V(Ru)⁰ in OsRuSe₄ (P2/m) (24-atom cell, from the pure elements) was studied in r²SCAN, where its E_form equals 2.27 eV.

Within vdW-DF2, Gaᵢ⁰ in GaBAs₂ (I-42d) (64-atom cell, from the pure elements) (remark: doubtful: it includes the strain energy of another functional's geometry) is found to have an E_form of 6.00 eV.

Within LDA, V(Mg)⁰ in MgRa₂Sb₂ (Ibam) (30-atom cell, from the pure elements) (remark: doubtful: it includes the strain energy of another functional's geometry) is found to have an E_form of 2.08 eV.

Within r²SCAN, V(Ga)⁰ in GaPt₆Ge (I-42m) (32-atom cell, from the pure elements) is found to have an E_form of 2.66 eV.

V(Al)⁰ in AlB₄P₃As₂ (R3m) (70-atom cell, from the pure elements) was studied in r²SCAN, where its E_form equals 0.74 eV.

V(Ag)⁰ in Cu₇Ag (Cmmm) (32-atom cell, Cu-rich) was studied in LDA (remark: doubtful: it includes the strain energy of another functional's geometry), where its E_form equals 1.85 eV.

V(Ge)⁰ (site 1 of 5) in Ge₅Si₅C₂ (P1) (48-atom cell, from the pure elements) was studied in SOGGA (remark: doubtful: it includes the strain energy of another functional's geometry), where its E_form equals -0.16 eV.

Sn(Pb)⁰ in SnPbZn₂Rb₄ (Amm2) (32-atom cell, from the pure elements) was studied in SOGGA (remark: doubtful: it includes the strain energy of another functional's geometry), where its E_form equals -0.30 eV.